Calculated properties

Q: What does PET-OMat-S (machine-learned potential) give for a sheet of FeCrO4 (+1.5% uniaxial strain in its plane, at right angles to a shortest lattice vector)?
A: The elastic strain energy is 0.660 meV per atom and the 2D uniaxial stress σ (positive in tension) is 0.230 N/m.

Task: estimate the PET-OMAD-S (machine-learned potential) result for orthorhombic Nb$_{3}$TaSb$_{4}$ (Pmm2).
Answer: mean atomic volume 20.7 Å³ per atom